crystal	space group	functional	remark	maximum zone-center phonon frequency (no LO-TO splitting) [cm^-1]
Na2UO2Se2	C2/m	r2SCAN	without LO-TO splitting	767